Computed values

PBE+D3(BJ) run on Sc₂Sb₂S₃Se₃ (R3m), at 1 GPa finished: calculated E_gap = 1.0 eV